Computed values

compound; space group; system; method; ionization potential [eV]; measured
tetragonal zirconium oxide; -; (101) facet, film 14.7 angstroms in thickness; DFT-LDA; 6.91; -
vacancy-ordered double perovskite Cs2PtBr6; Fm-3m; (110) surface, 3.8 Å film; HSE06@PBE; 7.07; -
HfZrO₄ (hafnium zirconate); Cmmm; (010) facet, film 10.4 angstroms in thickness; GGA-PBE; 6.92; -
Sb₃N₅; Cmcm; (001) facet, film 10.4 angstroms in thickness; GGA-PBEsol; 5.80; -
Pb2STe; R-3m; (11-20) surface, 8.9 Å film; HSEsol; 5.12; -
BN; P-6m2; sheet, 3 layers; MS2; 5.85; -
Hf₃ZrSe₈; -; freestanding sheet; GGA-PBE; 5.59; -
rutile germanium oxide; P4₂/mnm; (110) facet, film 12.5 angstroms in thickness; r²SCAN; 8.29; -
α-quartz silicon dioxide; P3₁21; (0001) facet, film 7.3 angstroms in thickness; DFT-LDA; 8.50; SiO2 (amorphous): ionisation energy = 9.4 eV
zincblende mercuric sulfide; -; (110) facet, film 16.7 angstroms in thickness; vdW-DF-cx; 5.61; HgS (phase not stated): ionisation energy = 5.9 eV (photoelectric threshold)
CSi₃; P3m1; (112̄0) facet, film 3.4 angstroms in thickness; RPBE; 4.55; -
KLuF₄ (potassium lutetium tetrafluoride); R3̄m; (112̄0) facet, film 7.8 angstroms in thickness; HSE; 9.33; -